Computed values

GeSnS3Se [Pm] by SCAN => harmonic mean of the directional hole effective masses 0.579 m0
Mo5W [C2/m] by PBEsol => volume 15 Å3/atom
Sr4ZnCdBi4 [Cm] by r2SCAN => lowest optical phonon frequency at Γ (imaginary shown as negative) 43.99 cm^-1
Ca3GeO5 [P-43m], on the lattice of Sr3GeO5 by HSE06 => calculated bandgap energy 3.6 eV
Ca2LaTaO6 [R-3], (0001) biaxial strain, ε = -0.8% by r2SCAN => low-frequency dielectric constant 28; vs experimental value: unstrained Ca(La0.5Ta0.5)O3 (alloy, perovskite, P21/c): static permittivity = 23 (ceramic, microwave frequency)
Sc3Si [P63/mmc] by r2SCAN => calculated bandgap energy 0.0 eV
Ca4ClF7 [Pm] by mBEEF => formation energy per atom -3.9 eV atom⁻¹
AgAuSn8 [C222], (100) biaxial strain, ε = +2% by HSE06 => calculated bandgap energy 0.0 eV
BaSr2CaZn [P4/mmm] by PBEsol => formation energy per atom 0.0 eV atom⁻¹
Si6Sn2CGe3 [Fmm2] by r2SCAN => mean separation ⟨d⟩ between tin and its 4 closest neighbors 2.579 angstrom
PbHgSe2 [P3m1] by r2SCAN => formation energy per atom -0.3 eV atom⁻¹
SrO [F-43m], lattice fixed to that of BaO by r2SCAN-L => calculated bandgap energy 2.1 eV; vs experimental value: unstrained SrO (Fm-3m): band gap = 5.8 eV
Co3NiGeSi3 [R3] by r2SCAN => formation energy per atom -0.3 eV atom⁻¹
NaBeSb [P4/nmm], lattice fixed to that of NaBeAs by r2SCANh => calculated minimum vertical band gap 1.391 eV
ScAgTiS4 [Imma] by r2SCAN (remark: without LO-TO splitting) => maximum zone-center phonon frequency (no LO-TO splitting) 381 cm^-1
La2Au2S5O [P1] by PBEsol (remark: doubtful) => low-frequency dielectric constant 18
TaTiGe2Si2 [C2], on the lattice of ZrTiGe2Si2 by r2SCAN => mean nearest-neighbor separation 2.635 angstrom, mean Ta-site bond distance (CN = 10) 2.814 angstrom
CaMgAg [I4mm] by PET-OMat-S (machine-learned potential) => volume 25 Å3/atom
RbAuC2 [P4/mmm], uniaxially strained by -3% along [001] by HSE06 => calculated bandgap energy 2.7 eV
Fr5CuO2Te [P4/mmm], (110) biaxial strain, ε = -1% by r2SCAN => calculated bandgap energy 0.5 eV
Sr2Fe2OS2Cl2 [I4/mmm], +2% strain along the [001] axis, no transverse cell relaxation by r2SCAN+SOC => magnetization M 0.9 μ_B/atom
Ag2Sb [Fm-3m], on the lattice of Rh2Sb by LDA => calculated bandgap energy 0.0 eV
WHfNbO6 [P312] by LDA => formation energy per atom -2.8 eV atom⁻¹
Cd3Se2Te [C2], lattice fixed to that of Hg3Se2Te by PBE0-1/3+SOC => calculated minimum vertical band gap 1.685 eV